Simulation summary

Compound	Symmetry	Functional	Incompressibility [GPa]
TiNiGe half-Heusler	-	MACE-MPA-0+D3(BJ) (machine-learned potential)	149
ordered HgSe0.75S0.25	Cm	Stillinger-Weber (force field)	55
ordered Zr0.5Ti0.5PtSi	Pmc2_1	GGA-PBEsol	202
Zr3CoNi2Al3	P-62m	SevenNet-0 (machine-learned potential)	118
ordered Hf0.875Ti0.125C	C2/m	PET-MAD-S 1.6 (machine-learned potential)	222
Sc2SiS	R-3m	GGA-PBEsol	90
Mg6S5Se	C2/m	GGA-PBEsol	75
2H-barium nickelate	P6_3/mmc	PET-OMAD-S (machine-learned potential)	90